At the optB88-vdW//rev-vdW-DF2 level, MoO2I2 adsorbed on Si-terminated hexagonal MoSi2(10-11) (remark: the same calculation in rev-vdW-DF2 missed its lab check) shows an adsorption energy (negative values indicate binding) of -3.61 eV and a formation energy w.r.t. Mo(s) + HI(g) + H2O(g) + H2(g) of -4.52 eV. At the rev-vdW-DF2 level, Ru(10-11) with adsorbed NHNH (remark: this method missed its lab check) shows an adsorption energy (negative values indicate binding) of -3.41 eV and an E_form using NH3 gas and H2 gas as references of -0.16 eV.